[LDA (VWN)] Co2MnTi [P4/mmm] (remark: doubtful: it includes the strain energy of another functional's geometry): E_mix (ref. TiCo and MnCo, both Pm-3m) = -56.81 meV per atom